Simulation summary

Formula, Space group, Case, Theory, Remark, Result
trigonal Y₂ZnGa₃, P3m1, -, PBEsol, without LO-TO splitting, top zone-centre optical mode 229 cm^-1
(101̄0)-oriented hexagonal CuAuO₂ surface, P6₃/mmc, film thickness 12.9 Å, PBEsol, doubtful, electron work function 5.85 eV
monoclinic YScIn₂N₄, C2/m, -, PBEsol, -, calculated largest energy gap near the Fermi level 1.049 eV; calculated energy of the lowest unoccupied state relative to the highest occupied state 1.049 eV
(100)-oriented tetragonal Zr₄NiCu surface, I422, film thickness 13.1 Å, r2SCAN, -, electron work function 3.11 eV
(001)-oriented tetragonal TaTi₂O₆ surface, P4₂/mnm, film thickness 4.5 Å, PBEsol, -, highest spin moment of any atom 0.353 μ_B
monoclinic K₂IrBr₆, C2/m, -, r2SCAN+rVV10, -, magnetic moment 0.11 μ_B/atom
rhombohedral Cr₂RhN, R3m, -, r2SCAN, -, mean atomic volume 10.3 A^3/atom
(112̄0)-oriented hexagonal BaAuSn surface, P6̄m2, film thickness 7.3 Å, r2SCAN, -, specific surface energy 0.69 J/m2